Calculated properties

At the PET-OMat-S+D3(BJ) (machine-learned potential) level, trigonal S10Sn4Zr (space group P-3m1) shows a softest optical mode frequency at q = 0 (negative if unstable) of 17.01 1/cm.

According to PBEsol, tetragonal ordered K0.4Na0.6F (space group I4/mmm) has a static relative permittivity of 12.1.

According to MACE-MPA-0 (machine-learned potential), orthorhombic K2O3Ti (space group Immm) has a softest optical mode frequency at q = 0 (negative if unstable) of -495.2 1/cm.

At the PBE+D3 level, cubic Mg4O8SiSn (space group F-43m) shows a formation energy per atom of -2.46 eV per atom.

According to HSE06@PBE, Hf2SnSiO8 (space group I-4m2) (-1.5% biaxial strain in the (110) plane) has a theoretical smallest direct gap of 5.516 eV.

According to PBEsol, orthorhombic InN3Sc2 (space group Immm) has a compression modulus of 200 GPa.

According to MACE-MPA-0 (machine-learned potential), L12 Pt3Zn has a longitudinal wave velocity of the polycrystalline aggregate of 4.020 km/s, an isotropic aggregate VS of 1.913 km/s and a Debye temperature ΘD from the average sound velocity of 259.0 K.

According to PBE, cubic ordered Mg0.75Zn0.25O (space group Pm-3m) (uniaxial ε_[110] = +1%, ε⊥ = 0) has a softest optical mode frequency at q = 0 (negative if unstable) of 174.2 1/cm, a one-third of the trace of the high-frequency dielectric tensor of 3.747 and an orientationally averaged refractive index in the long-wavelength limit of 1.936.

According to PBE, NaBiZr2O6 (space group P4/mmm) has a theoretical bandgap energy of 1.84 eV.

At the PBE level, tetragonal HgI6K2Sn (space group P4/mmm) shows a theoretical bandgap energy of 0.00 eV.

At the LDA level, orthorhombic ordered Hf0.25Ti0.75Si (space group Pmc21) shows a formation energy per atom of -0.85 eV per atom.

At the PBE+D3(BJ) level, monoclinic HfPtS4 (space group P2/m) shows a V/N of 19.8 Å³ per atom.

At the MACE-MPA-0 (machine-learned potential) level, monoclinic GeNi6Pd2Si7 (space group Pm) shows a softest optical mode frequency at q = 0 (negative if unstable) of 91.07 1/cm.

At the PBEsol level, orthorhombic O3Pb2SSr2 (space group Fmm2) (under biaxial strain of -1.6% in the (001) plane) shows a theoretical smallest direct gap of 0.850 eV.

According to HSE06, tetragonal As4Mg2SiSn (space group I-4) (under biaxial strain of -2% in the (110) plane) has a theoretical smallest direct gap of 1.915 eV.

At the PW91 level, tetragonal NbO6Pb2Ru (space group P4/mmm) shows a density of states within about 0.2 eV of the Fermi energy of 0.275 states/eV per atom, a spin polarization near the Fermi level of -51.95 % and a largest atomic spin magnetic moment of 0.822 Bohr magnetons.